Computed values

HSE06+SOC gives mobile holes (h⁺) in Ba5Se4S [Immm, #71] a max. power factor/τ (T = 300 K) of 9.9 ×10¹⁰ W/(m K² s), a max. power factor/τ (T = 600 K) of 29 ×10¹⁰ W/(m K² s) and a max. power factor/τ (T = 900 K) of 48 ×10¹⁰ W/(m K² s).

r2SCAN+SOC gives electron carriers in BaMg5Si3 [Cmcm, #63] (remark: The undoped crystal's own electrons and holes change the coefficient by 10 μV/K or more up to 10¹⁹ per cm³ at 300 K, up to 10²⁰ at 600 K and up to 10²⁰ at 900 K, and the second set's often at heavier doping and lower temperature too. Those values, of which some even have their sign reversed, hang on the overlap, and on giving electrons and holes the same relaxation time. r2SCAN can close a real gap. HSE06 gives these bands a gap of 0.07 eV) a max. power factor/τ (Seebeck magnitude ≥ 100 μV/K, T = 300 K) of 9.2 ×10¹⁰ W/(m K² s) and a max. power factor/τ (Seebeck magnitude ≥ 100 μV/K, T = 900 K) of 40 ×10¹⁰ W/(m K² s).